DFT results

According to r2SCAN+rVV10, the reaction WCl5 → WCl4* + Cl* on amorphous SiO2 with 4.1×10¹⁴ OH/cm² (1.45 nm² supercell) (remark: one patch of a glass that a learned potential made; the slab has a lower form) has a q_Bader of the reacting Si atom at the transition state of 3.24 e, a q_Bader of the reacting O atom at the transition state of -1.52 e, a q_Bader of the reacting W atom at the transition state of 2.34 e and a q_Bader of the reacting Cl atom at the transition state of -0.58 e.

According to r2SCAN+rVV10, the reaction C4H7O2* + H2 → nPrCOOH + H* at a full inhibitor layer of butanoic acid (bound by nPrCOOH + NH2* → C4H7O2* + NH3; 4.3 per nm²) on NH2/NH-terminated amorphous Si3N4 (4.3 NH2/nm², 4.3 NH/nm²) (1.16 nm² supercell) (remark: one patch of a glass that a learned potential made; the slab has a lower form) has a q_Bader of the reacting Si atom at the transition state of 3.13 e.